DFT results

According to r²SCAN+U+rVV10, Mn5Ge3Br16 in Cm has a mean Bader basin volume (Mn) of 12.4 Å³, a mean Bader basin volume (Ge) of 17.2 Å³ and a mean Bader basin volume (Br) of 34.5 Å³.
At the r2SCAN level, Ba2AgSi3 in Fmmm shows a mean Bader basin volume (Ba) of 27.9 Å³, a mean Bader basin volume (Ag) of 26.1 Å³ and a mean Bader basin volume (Si) of 26.0 Å³.
According to r2SCAN, CaNi5As3 in Cmcm has a mean Bader basin volume (Ca) of 13.8 Å³, a mean Bader basin volume (Ni) of 12.2 Å³ and a mean Bader basin volume (As) of 18.5 Å³.
According to r2SCAN, Sc2Mg3Cu2 in Cmmm has a mean Bader basin volume (Sc) of 13.1 Å³, a mean Bader basin volume (Mg) of 20.6 Å³ and a mean Bader basin volume (Cu) of 24.9 Å³.